anatase TiO2 with 1 Mg for Ti and 1 W for Ti in 16 formula units, lowest arrangement found, stress-free
functional: PBEsol
remark: the same calculation in r2SCAN+rVV10 missed its lab check; these methods wrongly put other TiO2 phases below rutile
total energy with respect to the rutile phase: -28.6 meV per formula unit

anatase TiO2 with 1 In for Ti and 1 Sb for Ti in 16 formula units, lowest arrangement found, stress-free
functional: PBEsol
remark: the same calculation in r2SCAN+rVV10 missed its lab check; the rutile cell can't hold a distortion that may lower it; these methods wrongly put other TiO2 phases below rutile
total energy with respect to the rutile phase: -26.3 meV per formula unit

anatase TiO2 with 1 In for Ti and 1 Cl for O in 16 formula units, lowest arrangement found, stress-free
functional: LDA
remark: the same calculation in r2SCAN+rVV10 missed its lab check; the rutile cell can't hold a distortion that may lower it; these methods wrongly put other TiO2 phases below rutile
total energy with respect to the rutile phase: 10.2 meV per formula unit

TiO2 (anatase, 16 f.u.) with Dy on 1 of the Ti sites and F on 1 of the O sites, lowest-energy config. found, stress σ = 0
functional: r²SCAN+rVV10
remark: this method missed its lab check; the rutile cell can't hold a distortion that may lower it; these methods wrongly put other TiO2 phases below rutile
total energy with respect to the rutile phase: -7.5 meV per formula unit